First-principles data

zinc-blende MgSe (space group F-43m), (110) surface, 10.5 Å film | PBEsol | surface energy σ: 0.5 J/m²